Simulation summary

## C8H10Br2Cl4N6O2Pd [P-1]
r2SCAN+rVV10 results
heat of formation: -0.40 eV per atom

## LiMnPaO5 [C2/c]
HSE06 hybrid DFT results
computed direct band gap: 3.30 eV
computed fundamental gap including spin–orbit effects: 3.27 eV

## Ta5Ga2Ge [I4/mcm]
r2SCAN meta-GGA results
average volume per atom: 16.6 Å³ per atom

## LaPd2Au [Pmma]
r2SCAN meta-GGA results
optical dielectric constant (real part, 633 nm): -1.1
imaginary part of the dielectric function at 633 nm: 19

## NaCoS2 [P-3m1]
r2SCAN meta-GGA results
mean Bader atomic volume of sodium: 8.8 Å3
mean Bader atomic volume of cobalt: 9.3 Å3
mean Bader atomic volume of sulfur: 23.2 Å3

## La2NiPdC [P4/mmm]
r2SCAN meta-GGA results
optical dielectric constant (real part, 633 nm): 2.8
imaginary part of the dielectric function at 633 nm: 19

## La2AgZn3Al4 [P-4m2]
r2SCAN meta-GGA results
computed bandgap: 0.00 eV

## Tl2VCl3F [Immm]
r2SCAN+U+rVV10 results
electron DOS mass m_de: 1.2 m_0
electron effective density of states (Nc) at room temperature: 3.2e+19 cm⁻³
energy separation to the next conduction band of the same spin: 0.65 eV
hole effective mass m_h*: 39 m_0
m_h* (DOS): 24 m_0
N_V (300 K): 2.9e+21 cm⁻³

## La2AuAs2O [C2/m]
r2SCAN meta-GGA results
dE_g/dP: -4.4 meV/GPa
computed derivative of the band gap with respect to ln V: 0.34 eV
computed derivative of the smallest direct gap with respect to ln V: 0.64 eV
bulk modulus (K): 77.2 GPa

## Sc8C3NSe3 [R-3m]
r2SCAN meta-GGA results
λ at the reflectance dip: 410 nm
reflectance R(λ_dip): 31 %

## Ba8PtSi2O14 [C2/m]
r2SCAN meta-GGA results
energy above the ground-state hull: 0.0 meV/atom
E_coh: 5.73 eV per atom
density ρ: 6.20 g cm⁻³
formation enthalpy with spin-orbit coupling: -2.887 eV per atom

## TaNbB2 [Amm2]
r2SCAN meta-GGA results
mean Bader atomic volume of tantalum: 13.2 Å3
mean Bader atomic volume of niobium: 12.7 Å3
mean Bader atomic volume of boron: 9.7 Å3

## Sr2YTaO6 (strontium yttrium tantalate) [Fm-3m]
r2SCAN meta-GGA results
electron DOS mass m_de: 2.0 m_0
electron effective density of states (Nc) at room temperature: 7.1e+19 cm⁻³
energy distance from the lowest conduction band to the next: 0.00 eV
hole effective mass m_h*: 2.1 m_0
m_h* (DOS): 6.2 m_0
N_V (300 K): 3.9e+20 cm⁻³

## NiRh5Se8 [F-43m]
r2SCAN meta-GGA results
nearest-neighbour Ni–Se distance: 2.31 Å
nearest-neighbour Rh–Se distance: 2.37 Å

## Ti3V [Cmcm]
r2SCAN meta-GGA results
Drude plasma frequency: 3.09 eV
rms electron group velocity at E_F: 2.55 ×10⁵ m/s
interconnect figure of merit ρλ: 14.6 ×10⁻¹⁶ Ω m²
lowest plasma frequency ω_p: 2.72 eV
largest principal plasma frequency: 3.63 eV
resistivity scaling figure of merit ρλ for the best axis: 10.5 ×10⁻¹⁶ Ω m²

## AgZnF4 [P2_1/c]
r2SCAN meta-GGA results
elastic constant C46: -19.7 GPa